{"compound": "amorphous SiO2 with 4.1 OH per nm²", "system": "reaction O-H* + MoCl5 → O-MoCl4* + HCl at a full inhibitor layer of butanoic acid (bound by nPrCOOH + OH* → C4H7O2* + H2O; 3.4 per nm²), 1.45 nm² cell", "method": "rev-vdW-DF2//r2SCAN+rVV10", "remark": "not checked against measurements; an unconfirmed saddle; one patch of a glass that a learned potential made; the slab has a lower form", "E_TS relative to the separated reactants [eV]": 1.71, "barrier height measured from the adsorbed state [eV]": 2.81, "ΔE_TS, inhibited minus uninhibited surface, each at its best site [eV]": 2.01}
{"compound": "Cu₂O(100) with 5.6×10¹⁴ cm⁻² bridging OH (copper native oxide model)", "system": "reaction O-H* + MoCl5 → O-MoCl4* + HCl at a full inhibitor layer of bis(dimethylamino)dimethylsilane (bound by SiMe2(NMe2)2 + H* → SiC4H12N* + C2H7N; 1.4 per nm²), A = 1.43 nm² per cell", "method": "optB88-vdW//r2SCAN+rVV10", "remark": "not checked against measurements; an unconfirmed saddle", "E_TS relative to the separated reactants [eV]": -1.06, "barrier height measured from the adsorbed state [eV]": 0.74, "ΔE_TS, inhibited minus uninhibited surface, each at its best site [eV]": 0.66}
{"compound": "pristine Mo(110)", "system": "reaction Mo(cht)(CO)3 → Mo(cht)(CO)2* + CO* (Mo(cht)(CO)3 = tricarbonyl(cycloheptatriene)molybdenum) at a full inhibitor layer of butylphosphonic acid (bound by BuPO3H2 → PC4H10O3* + ½ H2; 5.9 per nm²), less one molecule per cell,, A = 1.54 nm² per cell", "method": "r2SCAN+rVV10", "remark": "not checked against measurements; from a constrained structure, not a true saddle; the inhibitors move aside, over an unknown barrier; the reference layer relaxed to a lower form", "E_TS relative to the separated reactants [eV]": 7.31, "barrier height measured from the adsorbed state [eV]": 7.88, "ΔE_TS, inhibited minus uninhibited surface, each at its best site [eV]": 12.91}
{"compound": "bare TiN(100)", "system": "reaction RuO4 → RuO3* + O* at a full inhibitor layer of pyrrole (bound by pyrrole → C4H4N* + ½ H2; 3.9 per nm²), less one molecule per cell,, 1.78 nm² cell", "method": "optB88-vdW//r2SCAN+rVV10", "remark": "not checked against measurements; an unconfirmed saddle; the inhibitors move aside, over an unknown barrier", "E_TS relative to the separated reactants [eV]": -4.85, "ΔE_TS, inhibited minus uninhibited surface, each at its best site [eV]": 1.22}
{"compound": "pristine Ru(0001)", "system": "reaction Ru(tmm)(CO)3 → C7H5O3Ru* + H* (by C-H scission; Ru(tmm)(CO)3 = tricarbonyl(trimethylenemethane)ruthenium) at a full inhibitor layer of isopropanol (bound by iPrOH → C3H7O* + ½ H2; 3.8 per nm²), A = 1.57 nm² per cell", "method": "r2SCAN+rVV10", "remark": "not checked against measurements", "E_TS relative to the separated reactants [eV]": 0.26, "barrier height measured from the adsorbed state [eV]": 0.75, "ΔE_TS, inhibited minus uninhibited surface, each at its best site [eV]": 3.89, "reaction energy to the adsorbed products, relative to the separated reactants [eV]": -0.55}
{"compound": "amorphous HfO₂ surface bearing 6.7 OH groups per nm²", "system": "reaction O-H* + Hf(NMe2)4 → O-Hf(NMe2)3* + HNMe2 (Hf(NMe2)4 = tetrakis(dimethylamido)hafnium) at a full inhibitor layer of 1,2,4-triazole (bound by triazole + OH* → C2H2N3* + H2O; 4.2 per nm²), less one molecule per cell,, A = 1.19 nm² per cell", "method": "rev-vdW-DF2//r2SCAN+rVV10", "remark": "not checked against measurements; one patch of a glass that a learned potential made; the top may be a constrained point on the way into the layer", "E_TS relative to the separated reactants [eV]": -0.45, "ΔE_TS, inhibited minus uninhibited surface, each at its best site [eV]": 1.22}
{"compound": "pristine W(110)", "system": "reaction Mo(C6H6)2 → C12H11Mo* + H* (by C-H scission) at a full inhibitor layer of acetic acid (bound by AcOH → C2H3O2* + ½ H2; 7.4 per nm²), less one molecule per cell,, A = 1.48 nm² per cell", "method": "r2SCAN+rVV10", "remark": "not checked against measurements; a higher saddle may lie on the way; a lower path may exist; a spectator ligand has slipped on or left its metal; a structure isn't fully relaxed", "E_TS relative to the separated reactants [eV]": 4.01, "ΔE_TS, inhibited minus uninhibited surface, each at its best site [eV]": 7.85}
{"compound": "a-Si₃N₄ with 4.3 NH₂/nm² and 4.3 NH/nm²", "system": "reaction RuO4 → RuO4* (in which the surface's Si-N bond parts) at a full inhibitor layer of pivalic acid (bound by tBuCOOH + NH2* → C5H9O2* + NH3; 3.4 per nm²), A = 1.16 nm² per cell", "method": "rev-vdW-DF2//r2SCAN+rVV10", "remark": "not checked against measurements; a structure isn't fully relaxed; from a constrained structure, not a true saddle; its edge-sharing tetrahedra may be unusually reactive; one patch of a glass that a learned potential made; other bonds change too; the slab has a lower form", "E_TS relative to the separated reactants [eV]": 3.94, "ΔE_TS, inhibited minus uninhibited surface, each at its best site [eV]": 3.61}
{"compound": "amorphous Al₂O₃ surface bearing 7.2 OH groups per nm²", "system": "reaction [C2H3O2]* + MoO2Cl2 → Cl* + [C2H3O2]MoO2Cl* at a full inhibitor layer of acetic acid (bound by AcOH + OH* → C2H3O2* + H2O; 5.4 per nm²), less one molecule per cell,, A = 1.11 nm² per cell", "method": "optB88-vdW//r2SCAN+rVV10", "remark": "not checked against measurements; one patch of a glass that a learned potential made; the reference layer relaxed to a lower form; the slab has a lower form", "E_TS relative to the separated reactants [eV]": 0.25, "barrier height measured from the adsorbed state [eV]": 1.39, "reaction energy to the adsorbed products, relative to the separated reactants [eV]": -0.14}
{"compound": "hydroxylated monoclinic ZrO₂ (-111) surface with a bridging OH density of 4.5 nm⁻²", "system": "reaction O-H* + MoO2Cl2 → O-MoO2Cl* + HCl at a full inhibitor layer of (dimethylamino)trimethylsilane (bound by SiMe3(NMe2) + H* → SiC3H9* + C2H7N; 3.0 per nm²), less one molecule per cell,, A = 1.33 nm² per cell", "method": "rev-vdW-DF2//r2SCAN+rVV10", "remark": "not checked against measurements; from a constrained structure, not a true saddle; the products lie above the transition state", "E_TS relative to the separated reactants [eV]": -1.64, "ΔE_TS, inhibited minus uninhibited surface, each at its best site [eV]": 0.07}
{"compound": "borophosphosilicate glass (BPSG) with 3 B and 2 P atoms per 14 Si atoms (Si₂₈B₆P₄O₇₅ cell)", "system": "reaction Si-O + HF → Si-F + H-O of one molecule with one Si-O bond, minimum encountered when sampling such bonds", "method": "r2SCAN+rVV10", "remark": "barely checked against measurements; the glass is a bond-switching model; probably about 0.2 eV too low, to judge by coupled cluster on molecules", "transition-state energy relative to the gas-phase molecule and pristine glass [eV]": 0.47}
{"compound": "non-crystalline InGaZnO₄", "system": "reaction Ga-O + H2 → Ga-H + H-O of one molecule with one Ga-O bond, mean from a sample of 3 typical bonds", "method": "PBE0-D3(BJ) on r2SCAN+rVV10 geometries", "remark": "barely checked against measurements; a learned potential made the glass; probably about 0.2 eV too low, to judge by coupled cluster on molecules; the search is unsure in glasses with a metal; reducing the cations instead may be far more favourable; at some sites the attacked bond doesn't fully break", "transition-state energy relative to the gas-phase molecule and pristine glass [eV]": 2.12}
{"compound": "pristine Cu(111)", "system": "reaction Ru(EtCp)2 → C14H17Ru* + H* (by C-H scission; Ru(EtCp)2 = bis(ethylcyclopentadienyl)ruthenium) at a full inhibitor layer of 1,3-dimethylimidazol-2-ylidene (bound by IMe → C5H7N2* + ½ H2; 3.4 per nm²), A = 1.48 nm² per cell", "method": "optB88-vdW//r2SCAN+rVV10", "remark": "not checked against measurements; an unconfirmed saddle; the inhibitors move aside, over an unknown barrier", "E_TS relative to the separated reactants [eV]": 1.86, "barrier height measured from the adsorbed state [eV]": 2.72, "ΔE_TS, inhibited minus uninhibited surface, each at its best site [eV]": 1.68}
{"compound": "pristine Co(0001)", "system": "reaction Hf(NO3)4 → HfN4O12* (with its ring open), A = 0.84 nm² per cell", "method": "RPBE//r2SCAN+rVV10", "remark": "r2SCAN+rVV10 missed its lab check on barriers; a lower path may exist", "E_TS relative to the separated reactants [eV]": 0.23}
{"compound": "wurtzite CoO(0001) with 5.7 bridging OH per nm² (a model of cobalt's native oxide)", "system": "reaction HfCl4 → HfCl3* + Cl* at a full inhibitor layer of aniline (bound by aniline + OH* → C6H6N* + H2O; 3.6 per nm²), less one molecule per cell,, 1.40 nm² cell", "method": "HSE06-D3(BJ)//r2SCAN+rVV10", "remark": "not checked against measurements", "E_TS relative to the separated reactants [eV]": -2.74, "barrier height measured from the adsorbed state [eV]": 0.19, "ΔE_TS, inhibited minus uninhibited surface, each at its best site [eV]": 0.23, "reaction energy to the adsorbed products, relative to the separated reactants [eV]": -2.86}
{"compound": "porous organosilicate glass (SiCOH) with a CH3:Si ratio of 2:3 (Si₂₇C₁₈O₄₅H₅₄ model)", "system": "reaction Si-CH3 + NH3 → Si-NH2 + CH4 of one molecule with one Si-CH3 bond, at one 1.84 Å bond picked for a low transition state and for a low product, with the attacked Si bonded to 3 O and 1 C, and the leaving C to 3 H and 1 Si at angles of 111°, 111° and 111° to the bond", "method": "r2SCAN+rVV10", "remark": "barely checked against measurements; the glass is a bond-switching model; probably about 0.2 eV too low, to judge by coupled cluster on molecules", "transition-state energy relative to the gas-phase molecule and pristine glass [eV]": 1.93, "activation energy relative to the molecule's lowest-energy state next to the bond [eV]": 2.32}
{"compound": "Si₅₂N₅₆H₁₆ model of Si-rich a-SiN:H with 13% hydrogen content", "system": "reaction Si-N + H2 → Si-H + H-N of one molecule with one Si-N bond, mean from a sample of 3 typical bonds", "method": "rev-vdW-DF2 on r2SCAN+rVV10 geometries", "remark": "barely checked against measurements; the glass is a bond-switching model; probably about 0.2 eV too low, to judge by coupled cluster on molecules; at some sites the attacked bond doesn't fully break; at some sites a higher saddle may lie on the way", "transition-state energy relative to the gas-phase molecule and pristine glass [eV]": 2.42, "activation energy relative to the molecule's lowest-energy state next to the bond [eV]": 2.29}